Simulation summary

Crystal & Case & Theory & Remark & Defect level (+1/0) above E$_{V}$ of germanium [eV] & E$_{c}$ − E(+1/0), Ge [eV] & Trap energy E$_{T}$ − E$_{V}$ for the +1/0 transition, with respect to the a-GeO$_{2}$ valence band [eV] & CTL (+1/0) depth below the a-GeO$_{2}$ CBM [eV] & Defect level (0/-1) above E$_{V}$ of germanium [eV] & E$_{c}$ − E(0/-1), Ge [eV] \\
\hline
interstitial H near the interface of GeO2 on Ge(111) & 6.2 Å into the Ge from interface 1, bonded to 2 Ge at charge +1, bonded to 1 Ge at charge -1 & HSE & one site in one model; a metastable level; this method missed its lab check & 0.51 & 0.16 & 3.76 & 1.43 & 0.13 & 0.54 \\